harmonic transition-state theory on r2SCAN+rVV10//rev-vdW-DF2 run on reaction AlH(Me-amd)* → Al(Me-amd)* + H* on Ir(111), Me-amd: N,N'-dimethylacetamidinate (remark: the same calculation in rev-vdW-DF2 missed its lab check on barriers) finished: log10 of the backward rate constant in s⁻¹ (300 °C, per site at unit coverages) = 12.7
DFT-PBEsol run on non-crystalline Mo35Al65, liquid-quenched (remark: a learned potential made the glass) finished: typical distance from Mo to the nearest Mo = 2.60 Å, typical distance from Mo to the nearest Al = 2.59 Å, typical distance from Al to the nearest Al = 2.61 Å
LAK on r2SCAN geometries run on amorphous In-Zn-O with In:Zn = 1:1, H atom (neighbours Zn at 1.66 Å (which has 4 O), In at 2.22 Å (5 O); nearest O at 2.16 and 2.45 Å) with the most spin in its sphere at interstitial H (charge 0; as H on metal; nearest metals Zn at 1.7 Å, In at 2.2 Å, Zn at 2.3 Å, In at 2.6 Å and Zn at 2.9 Å) (remark: a learned potential made the glass; the structure isn't a minimum in HSE06; this form is never the stable one in HSE06) finished: isotropic ¹H hyperfine coupling = 657 MHz, principal ¹H hyperfine value (smallest in size) = 655 MHz, principal ¹H hyperfine value (middle in size) = 657 MHz, principal ¹H hyperfine value (largest in size) = 658 MHz
r2SCAN+rVV10 run on wurtzite Ga0.75Sc0.25N with 12.5% Lu on the cation sublattice, fully relaxed, single Ga30Sc12Lu6N48 SQS finished: mean Born effective charge of N (perpendicular to c) = -2.82 e, mean Born effective charge of N (along c) = -3.01 e
RPBE-D3//r2SCAN+rVV10 run on CF2 on chlorine-terminated monoclinic HfO2(-111) with terminal and bridging Cl densities of 2.3 and 6.9 per nm², coverage 0.76 per nm², reacted: split into CFCl (with Cl from the surface, on Hf) and F (on Hf), 1 C-F bond opened (remark: not checked against measurements; other products may be lower) finished: reactive adsorption energy from the gas (negative if exothermic) = -0.63 eV
HISS run on substitutional chlorine impurity (Cl_O) in an amorphous oxide of In and Ga in the atomic ratio 1:2, parent site O, CN = 3: Ga (1.83 Å), In (2.06 Å), In (2.15 Å) (remark: a learned potential made the glass; not checked against measurements; one site in one model) finished: reaction energy of filling the O vacancy (negative if favourable) (from ½Cl2, charge 0 when empty and +1 when filled, Fermi level at the conduction band minimum) = -0.93 eV, reaction energy of filling the O vacancy (negative if favourable) (from ½Cl2, charge +2 when empty and +1 when filled, Fermi level at the conduction band minimum) = -1.91 eV
DFT-r2SCAN run on vacant O site near the interface of amorphous Al2O3 on bixbyite-phase In2O3(001), 1.2 Å into the amorphous Al2O3 from interface 1, total charge +2, reaction: H in the O vacancy + H on a nearby anion → the vacancy + H2 (remark: one path at one site in one model; the reactants have a lower arrangement; only H's modes are counted; not checked against measurements) finished: zero-point correction to the forward barrier (with hydrogen) = -0.151 eV, zero-point correction to the forward barrier (with deuterium) = -0.107 eV, zero-point correction to the reverse barrier (with hydrogen) = -0.053 eV, zero-point correction to the reverse barrier (with deuterium) = -0.038 eV, zero-point correction to the reaction energy (with hydrogen) = -0.098 eV, zero-point correction to the reaction energy (with deuterium) = -0.069 eV
ωB97M-V//ωB97X-D3(BJ) run on gaseous Zr(OEt), name: ethoxozirconium finished: Zr 4d share of the extra electron's orbital in the relaxed anion = 96 %, root-mean-square radius of the extra electron's orbital in the relaxed anion = 1.5 Å
DFT-HSE06 run on trigonal yttrium oxide fluoride, H-on-O substitution (H_O) (remark: the carriers may be the host's own; a further charge may be stable; this method missed its lab check) finished: highest stable charge = 1 e, lowest stable charge = -1 e
r2SCAN+rVV10 run on SiH3(NMe2) adsorbed on Si(111), with one Cl on each top Si atom, molecular adsorption, coverage 0.87 nm⁻² finished: deformation energy of the surface = 0.00 eV, deformation energy of the adsorbate = 0.00 eV, interaction energy of the deformed adsorbate and surface = -0.34 eV, nonlocal dispersion term of the adsorption energy = -0.23 eV
r2SCAN with semicore states run on a-In–Ga–Zn–O with cation ratio In:Ga:Zn = 2:1:2, Zn atom (bonded to 4 O at 1.92 to 2.05 Å), quenched structure 4, no defects (remark: such values missed their lab check; a learned potential made the glass) finished: quadrupole coupling C_Q of ⁶⁷Zn = -16.1 MHz
r2SCAN+rVV10 run on initially bare Cu(110), after adsorbing 5.6 N per nm², 0.72 nm² cell (remark: a rebuilt layer, which a real surface needn't reach) finished: mean Bader charge before the modification (surface Cu bonded to 1 N of the added atoms) = -0.01 e, mean Bader charge after the modification (surface Cu bonded to 1 N of the added atoms) = 0.25 e, mean length of the intact back bonds to Cu before the modification (surface Cu bonded to 1 N of the added atoms) = 2.498 Å, mean length of the intact back bonds to Cu after the modification (surface Cu bonded to 1 N of the added atoms) = 2.547 Å
r2SCAN+rVV10 run on a shorted capacitor of tetragonal (P4mm) BaTiO3 (001) between Ag(001) electrodes, 16 cation planes thick, ending in TiO2 below and BaO above, fcc Ag strained to fit the film, abrupt single-domain model, polarized toward the top interface, at the interface that the polarization points toward (remark: not checked against measurements) finished: distance from the film's outermost cations to the electrode's first plane = 3.26 Å, buckling of the electrode's first plane = 0.14 Å, Bader charge of the nearer half of the electrode = -1.41 e/nm², mean Bader charge of the film's outermost O = -1.25 e, greatest height of the film's O beyond its outermost cations = -0.14 Å
HSE06 ΔSCF on r2SCAN geometries run on amorphous InGaZnO4 of low density (5.53 g/cm³), O atom (neighbours In at 2.06 Å (which has 6 O), In at 2.14 Å (5 O), In at 2.16 Å (6 O), In at 2.42 Å (6 O)), defect-free, quenched sample 4 (remark: not checked against measurements; a learned potential made the glass) finished: core-level O 1s binding-energy shift (relative to its element's mean in the defect-free film) = -0.30 eV
DFT-r2SCAN run on Σ11 (110)/(-7 -7 12)[1-10] asymmetric tilt grain boundary in bcc W finished: radius of the largest interstitial hole, to the nearest nucleus = 2.20 Å
PBE0-D3(BJ) on r2SCAN+rVV10 geometries run on a-SiOCN (11 at.% H, Si40O40N18C10H14 supercell), reaction Si-C + HF → Si-F + H-C of one molecule with one Si-C bond, lowest among the bonds of this kind examined (remark: the same calculation in r2SCAN+rVV10 missed its lab check on reaction energies; the glass is a bond-switching model) finished: reaction energy (from the free gas and the empty glass, negative if favourable) = -3.56 eV
B2GP-PLYP-D3(BJ)//ωB97X-D3(BJ) run on gas-phase dissociative ionization e⁻ + Hf(NEt2)3 → Hf(NEt2)2 + NEt2⁺ (rearranged) + 2 e⁻ (remark: not checked against measurements) finished: thermochemical threshold energy at 0 K = 9.03 eV
DFT-PBEsol run on the Ir-rich antiphase boundary on (1 0 0) with displacement vector 1/2[1 -1 1] in CsCl-type IrAl (remark: not checked against measurements) finished: antiphase boundary energy (at the chemical potential of elemental Al) = 4.337 J/m²
HSE06-D3(BJ)//r2SCAN+rVV10 run on amorphous Si3N4 substrate covered with NH2 at 4.3 per nm² and NH at 4.3 per nm², etch step (*N)2SiF2 + HF(g) → (*N)SiF3 + *NH (HF breaking the Si-N back bond, with a neighbouring group of the surface as the proton's relay; once the site has reacted with 1 HF; the site also has a dative bond to *NH), at the Si that starts bonded to F at 1.64, F at 1.68, N at 1.86, N at 1.96 and N at 1.97 Å, whose 1.86 Å bond breaks, 1.16 nm² cell (remark: its edge-sharing tetrahedra may be unusually reactive; one patch of a glass that a learned potential made; one site of one small amorphous model; other bonds change too; the surface is metastable, as it has a lower form) finished: calculated gap of the thin slab with its surface states (with the products adsorbed) = 4.73 eV
r2SCAN on r2SCAN+rVV10 geometries run on bare AlN(10-10), O atom (bonded to C) of intact adsorbed CO, coverage 1.08 per nm² finished: Bader charge of O (ground state) = -1.11 e
LAK on r2SCAN geometries run on a-In–Ga–Zn–O with cation ratio In:Ga:Zn = 1:4:1, O atom (neighbours Ga at 1.84 Å (which has 3 O), Ga at 1.85 Å (4 O), Zn at 1.98 Å (4 O); 3.17 Å from the defect) at an O vacancy (charge +1; the missing O was bonded to 2 Ga and 1 Zn; nearest metals Zn at 1.8 Å, Ga at 1.8 Å, Ga at 2.3 Å, Zn at 3.5 Å and In at 3.6 Å) (remark: a learned potential made the glass; this form is never the stable one in HSE06) finished: net s spin on the atom (in its PAW sphere) = 0.005 electrons, net p spin on the atom (in its PAW sphere) = 0.079 electrons
DFT (LDA) run on wurtzite ZnO with Ca on 4.17% of the cation sites, stress-free, one quasi-random Zn46Ca2O48 cell, uniform polarization reversal through the layered hexagonal structure (remark: the same calculation in r2SCAN+rVV10 missed its lab check; real films switch at far lower fields) finished: intrinsic coercive field from the path's steepest slope (forward) = 18.7 MV/cm, intrinsic coercive field from the path's steepest slope (backward) = 18.8 MV/cm
ωB97M-V//ωB97X-D3(BJ) run on gas-phase reaction e + W(NH2) → W⁺ + NH2 + 2e (remark: not checked against measurements; a ground state's spin is unsure) finished: thermochemical threshold energy at 0 K = 11.54 eV
ωB97M-V/C-PCM//B3LYP-D4 run on Si–H bond scission in SiF3-H by F⁻(aq), 3 additional explicit waters, etchant concentration 1 mol/L, associative mechanism, alternative to the lowest-energy path located (remark: this method missed its lab check; rough, as a constrained structure stands in for a saddle) finished: Gibbs energy barrier at 25 °C (largest rise from the reactants or any minimum reached first) = 86.4 kJ/mol
RPBE//r2SCAN+rVV10 run on pristine wurtzite ZnO(10-10), reaction ZnCl2(PMe3)* + 2 H* (on O) → Zn vacancy holding 2 H + ZnCl2(PMe3)(g) at a top Zn atom (originally bonded to 3 O), surface unit cell of 1.34 nm² (remark: not checked against measurements; a state may be metastable) finished: desorption energy of the etch product = 1.44 eV
RPBE + transition-state theory with a kT/h prefactor run on a regular Si-O bond near the interface of Al2O3 on Si(001), 0.0 Å into the Si from interface 1, the upper (001) face of Si against Al2O3, total charge 0, reaction: Si-O + H2O → Si-OH + H-O (remark: one path at one site in one model; the bonds that change differ from those named; not checked against measurements) finished: log10 of the zero-point-corrected forward rate per second (at 125 °C) = -12.7, log10 of the zero-point-corrected forward rate per second (at 400 °C) = -2.0, log10 of the zero-point-corrected reverse rate per second (at 125 °C) = 3.9, log10 of the zero-point-corrected reverse rate per second (at 400 °C) = 7.8
PBEsol on r2SCAN+rVV10 geometries run on rocksalt SrO/BaO (110) superlattice, 3 and 1 cation planes in turn, stress-free, space group Pmmm, pseudocubic axes a ≤ b (remark: this method missed its lab check) finished: optical permittivity along a = 3.98, optical permittivity along b = 3.98, optical permittivity along c = 4.00
optB88-vdW//r2SCAN+rVV10 run on α-cristobalite SiO2(101) with 4.9 Si-H per nm², reaction BuSH → SBu* + H* (by S-H scission, opening one of the surface's Si-O bonds; BuSH = butanethiol), 1.63 nm² cell (remark: not checked against measurements) finished: reaction energy (from the separated reactants to the adsorbed products) = 0.87 eV
r2SCAN+rVV10 run on t-phase HfO2 (P42/nmc) doped with 3.12% Ta (cation-site basis) and 1.56% N (anion-site basis), fully relaxed, single Hf31TaO63N SQS (remark: not checked against measurements; the tetragonal cell is distorted, and is tetragonal only on average) finished: shortest edge of the pseudocubic cell = 5.051 Å, middle edge of the pseudocubic cell = 5.079 Å, longest edge of the pseudocubic cell = 5.184 Å
scalar-relativistic PBE0 run on isolated system of one neutral potassium atom and one neutral hafnium atom, collision: head-on, energy: CM frame, electronic state: lowest found (remark: not checked against measurements; lacks spin-orbit coupling, which matters here) finished: distance of closest approach (at 1 eV) = 2.381 Å, distance of closest approach (at 3 eV) = 2.050 Å, distance of closest approach (at 10 eV) = 1.701 Å, distance of closest approach (at 30 eV) = 1.403 Å, distance of closest approach (at 100 eV) = 1.087 Å
PBEsol on HSE06 geometries run on atomistic model 2 of SiO2 on the (001) surface of silicon, model's 83 O atoms bonded to two Si in the amorphous SiO2 in a stack (remark: atoms' shifts narrowly missed their lab check; one small model of the interface) finished: mean initial-state O 1s binding-energy shift (relative to the mean line inside the amorphous SiO2) = 0.05 eV, lowest initial-state O 1s binding-energy shift (relative to the mean line inside the amorphous SiO2) = -0.28 eV, highest initial-state O 1s binding-energy shift (relative to the mean line inside the amorphous SiO2) = 0.45 eV
TASK on r2SCAN geometries run on SiGe (F-43m) at a substitutional N doping level of 2.2×10²⁰ cm⁻³ (Si-site dopant fraction x = 0.926%), ordered alloy, periodically repeated neutral dopants, lattice constants fixed at the undoped r2SCAN values, no SOC (remark: not checked against measurements) finished: band velocity relative to the undoped band's (corrected for the array's band folding, conduction band, at the level that one electron per dopant would reach) = 0.94, spectral weight kept by the unfolded band (conduction band, at the level that one electron per dopant would reach) = 95 %, share of the band on N (conduction band, at the level that one electron per dopant would reach) = 1.1 %, share of the band on the replaced atom before doping (conduction band, at the level that one electron per dopant would reach) = 0.4 %